DFT (r2SCAN) gives tetragonal yttrium nickel borocarbide (YNi2B2C) (I4/mmm) an energy of formation of -0.56 eV/atom.